With PBE+D3(BJ), we obtain for hexagonal WNbO4 (space group #187) (under biaxial strain of -3% in the (0001) plane) (remark: doubtful) a ΔE vs. the undeformed cell of 44.16 meV per atom.

Calculations on tetragonal Ba2HfS4 (space group #139) ((100) in-plane biaxial strain of +1.5%, no out-of-plane cell relaxation) with DFT-PBE yield a ΔE vs. the undeformed cell of 5.338 meV per atom and a mean in-plane stress σ∥ (positive = tensile) of 1.967 GPa.